Simulation summary

Nb_W+P_S complex, two substituents on neighbouring sites, in isolated free-standing monolayer 2H-WS₂ by HSE06 (remark: such values missed their lab check) => charge-state transition level (0/1-) referenced to the VBM 0.67 eV, charge-state transition level (0/1-) under the CBM 1.70 eV, ε(0/-1) vs. vacuum -5.45 eV, charge-state transition level (1-/2-) referenced to the VBM 1.87 eV, charge-state transition level (1-/2-) under the CBM 0.49 eV, ε(-1/-2) vs. vacuum -4.24 eV
SiO₂(101) (α-cristobalite, 4.9 single silanols/nm²), reaction O-Al(OH)(OiPr)* + H2O → O-Al(OH)2* + iPrOH (co-reactant's ligand exchange; following O-H* + AlMe2(OiPr) → O-AlMe(OiPr)* + CH4 and then O-AlMe(OiPr)* + H2O → O-Al(OH)(OiPr)* + CH4; the grafted Al is bonded to one O and one OH of the surface), simulation cell of area 1.63 nm² by rev-vdW-DF2//r2SCAN+rVV10 (remark: r2SCAN+rVV10 missed its lab check on barriers) => activation energy Ea measured from the adsorbed state 0.32 eV, energy of the transition state with respect to the infinitely separated reactants -0.66 eV, Ea,rev (from adsorbed products) 0.09 eV, effective barrier with desorption included (largest climb from any state to a later one along the reaction path) 1.14 eV
reaction Ru(C2H5)Cp(CO)2* → Ru(CH3CH)Cp(CO)2* + H* on Ru(10-15) precovered with 11.8 H per nm², A = 1.69 nm² by rev-vdW-DF2 => C-H bond length in the transition state (breaking bond) 1.48 Å, imaginary frequency of the transition state (magnitude, rigid slab) 663 cm-1, Bader charge on the adsorbate in the transition state (net) -0.80 e, ΔE_ZPE‡ for the forward reaction -0.13 eV
4H-SiC, F-vacancy pair (FC–VSi), 4H polytype, -3 charge state, Si site with 4 C neighbors at 1.88–1.89 Å and C site with 4 Si neighbors at 1.88–1.90 Å by r²SCAN => mean Bader charge on 2 C atoms at 2.3 Å from the defect centre -2.63 e, Bader charge of one Si atom 2.4 Å from the defect center 2.85 e, Bader charge of one Si atom 2.6 Å from the defect center 2.05 e, Bader charge of one Si atom 2.7 Å from the defect center 2.02 e, Bader charge of one C atom 2.7 Å from the defect center -2.64 e, Bader charge of one Si atom 2.8 Å from the defect center 2.76 e
hydroxylated monoclinic HfO2(-111), with 2.3 terminal OH and 2.3 bridging OH per nm², band of the Mo-O stretch of O bonded to three Hf and Mo (mixed with the Mo-O stretch of OH bonded to Hf and Mo; Hf-O stretch of O bonded to three Hf and Mo; one mode per cell) at the reacting site after the step O-MoF5* + H2O → O-MoF4(OH)* + HF (earlier: MoF6 binds at O-H and loses F as HF), 1.3 nm² cell by rev-vdW-DF2 (remark: such values missed their lab check in r2SCAN+rVV10; other bonds also changed, which the equation doesn't show; the product may have lower forms) => harmonic wavenumber 591 cm-1
pristine TiN (100) facet, C atom (in CH3; bonded to 3 H, and to Ti of the surface; one of 2 alike) of the adsorbed product of the step AlMe2* → AlMe* + Me* (earlier: AlMe3 monomer dissociates at its bond to Me), θ = 0.86 nm⁻² by r2SCAN ΔSCF on r2SCAN+rVV10 geometries (remark: not checked against measurements; the program warned about the relaxation's electronic state; the product may have lower forms) => ΔBE(C 1s) vs. C bonded to 3 H and Al in AlMe3(g) (adsorbate-free surface work function added) -3.87 eV, initial-state part of the C 1s shift (relative to C bonded to 3 H and Al in gaseous AlMe3, after adding the adsorbate-free surface's work function) -1.30 eV, final-state (screening) part of the C 1s shift (relative to C bonded to 3 H and Al in gaseous AlMe3, after adding the adsorbate-free surface's work function) -2.57 eV
loss of one H atom from adsorbed CH₃OH to the Ir(111) surface, leaving CH₂OH* and H*, at a CH₂CHCH₂ precoverage of 2.9 per nm², A = 1.03 nm² by harmonic transition-state theory on rev-vdW-DF2 (remark: this method missed its lab check on clean surfaces' barriers) => log10(k1/s⁻¹), forward step, T = 200 °C 4.3, log10(k1/s⁻¹), forward step, T = 300 °C 5.6, log10(k1/s⁻¹), forward step, T = 400 °C 6.5, common logarithm of the rate constant of the back reaction in s⁻¹ per site, at 300 °C and unit coverages 5.9, decadic logarithm of the reactive sticking coefficient at 300 °C in the absence of blocking by the layer -5.8
diffusion of the F interstitial or interstitialcy along the Σ7 (21-30) twin boundary in WC-type TaN by r²SCAN (remark: not checked against measurements) => migration activation energy Ea,m parallel to [0001] 1.94 eV, migration activation energy Ea,m parallel to [4-510] 3.94 eV, minimum migration barrier over directions, relative to the bulk value -1.91 eV, migration barrier in the easiest direction minus the bulk's, plus the segregation energy -6.04 eV
perovskite KNbO3, (110) film at 0% biaxial strain, space group R3m, pseudocubic axes a ≤ b, single domain at 0 K and fixed strain by r2SCAN+rVV10 with PBEsol's Born charges and ε∞ (remark: this method missed its lab check; the cell is polar, so this may be a frozen ferroelectric's response; one mode may be slightly unstable; r2SCAN+rVV10 missed a lab check of how strain shifts anatase's soft mode) => out-of-plane polarization change ΔP⊥ under a field of 1 MV/cm applied in the softer sense 3.19 μC cm⁻², out-of-plane energy storage density at 1 MV/cm (softer polarity) 1.64 J/cm³
reaction cyclo[CH(Si)CHCHCHCH]* → (Cp)* + Si* on Si/Ti-terminated Ti5Si3(0001) by harmonic transition-state theory on r2SCAN+rVV10//rev-vdW-DF2 (remark: the same calculation in rev-vdW-DF2 missed its lab check on barriers; run without spin, with rev-vdW-DF2's change with spin added; the program warned about an electronic state) => log10(k1/s⁻¹), forward step, T = 200 °C 12.3, log10(k1/s⁻¹), forward step, T = 300 °C 12.4, log10(k1/s⁻¹), forward step, T = 400 °C 12.5, common logarithm of the rate constant of the back reaction in s⁻¹ per site, at 300 °C and unit coverages 2.5
β-Ga₂O₃ (space group #12), W incorporated on the Ga sublattice (WGa), charge +1, spin 1, on the Ga site with 6 O at a mean 2.00 Å, about C1 symmetry, nucleus: O with 2 Ga at 1.84 to 1.95 Å and 1 W at 2.04 Å, 2.04 Å from the atom with the most spin by PBEsol on HSE06 geometries => a_iso(¹⁷O) -2.97 MHz, electron–nuclear dipolar coupling constant T for ¹⁷O (A∥ = A_iso + 2T) -3.81 MHz, ¹⁷O quadrupole coupling constant 4.57 MHz, atomic spin population (Voronoi partitioning) 0.111 electrons
vapor-phase conversion of RuH₂(PF₃)₃ into RuH₃(CH₃O)(PF₃)₃ via CH₃OH oxidative addition by r2SCAN-D4//ωB97X-D3(BJ) (remark: the same calculation in ωB97M-V missed its lab check on transition metals' reaction enthalpies; a species has a lower, rearranged form; a species is a high-lying quintet, not what would really form) => enthalpy of reaction at 298 K 484.8 kJ/mol
a-In-Ga-O (cation ratio In:Ga = 3:1), In atom (bonded to 6 O; 3.41 Å from the defect) at an O vacancy with one H 3.7 Å away (charge -1; as H on metal; the missing O was bonded to 2 In and 1 Ga; the metals nearest to the vacant site are In at 2.0 Å, In at 2.0 Å, In at 3.4 Å, In at 3.4 Å and In at 3.5 Å) by r²SCAN (remark: not checked against measurements; a learned potential made the glass; metals trap two of the electrons, and in HSE06 such forms are almost never as stable as charge +1; without the cell's charged background, about 0.2 eV higher per unit of positive charge; with the core hole its sign may differ) => In 1s binding energy shift without final-state effects, relative to the In average in the defect-free film -0.11 eV, change in the atom's initial-state In 1s binding energy on introducing the defect -0.25 eV
otherwise bare GaP(110) surface, reaction AsH2* → AsH* + H* (decomposition of an adsorbed fragment; the group's H moves to a surface P atom that is three or more bonds from its site, and its As atom bonds to a surface P atom that is three or more bonds from its site) at two bonded surface atoms (Ga-AsH2 and P-H), simulation cell of area 1.25 nm² by HSE06-D3(BJ)//r2SCAN+rVV10 (remark: r2SCAN+rVV10 missed its lab check on barriers; its electronic state is in doubt; the saddle may be that of another motion) => activation energy Ea 1.54 eV, backward energy barrier 0.02 eV
gaseous In(CH2CHCH2)(CH3)2 by ωB97X-D3(BJ) => μ_tot 0.64 D
GaN, Al-Ca pair (AlGa–CaGa), charge 0, spin 1/2, about C1 symmetry, nucleus: N with 3 Ga at 1.96 to 1.98 Å and 1 Ca at 2.26 Å, with the most spin by DD-PBE0 on HSE06 geometries => a_iso(¹⁴N) 24.9 MHz, axial part b of the ¹⁴N hyperfine interaction (A∥ = a_iso + 2b) 34.0 MHz, e²Qq/h (¹⁴N) 3.56 MHz, atomic spin population (Voronoi partitioning) 0.716 electrons
SiHI₃ on Ni-terminated δ-Ni₂Si(100) (b < a < c setting) with 15.3 Si nm⁻² preadsorbed, A = 1.05 nm² by r2SCAN+rVV10//rev-vdW-DF2 (remark: the same calculation in rev-vdW-DF2 missed its lab check on clean surfaces; an adsorbed state may be short-lived; it may split as it lands; the clean surface was searched harder than the layer; it binds differently on the clean surface) => ΔE_ads relative to the clean surface (positive = weaker adsorption) 1.87 eV
interstitial O near the interface of SiO₂ with the polar 4H-SiC faces, (0001) and (000-1), Si-face 4H-SiC(0001)/SiO₂ interface 1, 7.2 Å on the 4H-SiC side, 1 C + 2 Si coordination for charge +2, 4 Si coordination for charge -2 by HSE06 (remark: one site in one model; this method missed its lab check) => isotropic hyperfine constant a_iso for C-13 on the atom carrying the most spin, charge state -1 117.7 MHz
amorphous phase of In-Ga-Zn-O with 2:1:2 cation stoichiometry, Zn atom (bonded to 4 O; 3.94 Å from the defect) at an O vacancy with one H 2.2 Å away (charge -1; as H on metal; the missing O was bonded to 3 In and 1 Ga; the metals nearest to the vacant site are Ga at 1.6 Å, In at 2.2 Å, In at 2.5 Å, In at 2.5 Å and Ga at 3.4 Å) by LAK on r2SCAN geometries (remark: such values missed their lab check; a learned potential made the glass; it may ionize in a larger cell; metals trap two of the electrons, and in HSE06 such forms are almost never as stable as charge +1) => ⁶⁷Zn quadrupolar coupling constant C_Q -23.5 MHz
peroxyacetic acid/HF oxidation of the Si-Si bond in the silicon cluster model SiH(SiH₃)F-SiH₃, in water, 3 additional explicit water molecules, 1 M preassociated etchant, stepwise oxidation by r2SCAN-D4/SMD//B3LYP-D4 (remark: this method missed its lab check; the change with temperature is unreliable) => decadic logarithm of the Eyring–Polanyi rate per bond in s⁻¹ at 80 °C with the pre-formed etchant complex at 1 mol dm⁻³ 5.9
metal-insulator-metal stack (amorphous SiO₂, Ru(0001) electrodes, O excess of 1.1 atoms/nm²), O atom (bonded to 1 Si at 1.60 Å and 1 Ti at 1.82 Å with an angle of 155°; bonded to the added Ti; 3.8 Å into the amorphous SiO2 from the electrode's outer plane) at Ti on Si's site (2.6 Å into the amorphous SiO2 from the electrode's outer plane) in a stack by r²SCAN (remark: one small model of the interface) => O Bader charge (ground state) -1.45 e, core-hole-induced increase in on-site electron occupation for bands within about 1 eV of EF 0.00
La-substituted tetragonal HfO₂ (P42/nmc) at 12.5% of cation sites with compensating vacancies at 3.12% of O sites, in a planar dopant arrangement filling adjacent cation planes in turn normal to the a axis of the polar phase, fully relaxed Hf₂₈La₄O₆₂ supercell by HSE06 (remark: the same calculation in r2SCAN+rVV10 missed its lab check; the tetragonal cell is distorted, and is tetragonal only on average; linear only in small fields) => mean static dielectric constant at fixed strain 29.0, lowest eigenvalue of the clamped static dielectric tensor 23.2, middle eigenvalue of the static dielectric tensor at fixed strain 29.0, maximum principal value of the clamped static dielectric tensor (constant strain) 34.9
amorphous Ga-Zn oxide (Ga:Zn = 5:1), O atom (bonded to 4 Ga; 3.58 Å from the defect) at interstitial H (charge -1; as a hydroxyl; nearest metals Ga at 2.4 Å, Ga at 2.5 Å, Ga at 2.8 Å, Ga at 3.0 Å and Ga at 3.2 Å) by LAK on r2SCAN geometries (remark: such values missed their lab check; a learned potential made the glass; metals trap two of the electrons; includes a lasting rearrangement of the glass) => NQCC C_Q for ¹⁷O -1.53 MHz
gaseous H2NCH2CH2NH2, name: ethylenediamine by binary-encounter-Bethe (BEB) theory on G0W0 levels//ωB97X-D3(BJ) (remark: not checked against measurements) => electron ionization (EI) cross-section peak energy 76 eV